DFT results

Formula  Space group  Theory  Im ε$_{inter}$ at ħω = 0.5 eV  Im ε$_{inter}$ at ħω = 0.75 eV  Im ε$_{inter}$ at ħω = 1 eV  Im ε$_{inter}$ at ħω = 1.25 eV  Im ε$_{inter}$ at ħω = 1.5 eV  Im ε$_{inter}$ at ħω = 2 eV
tetragonal CaPt$_{2}$Zn$_{2}$  I4/mmm  r²SCAN  55  36  35  33  28  16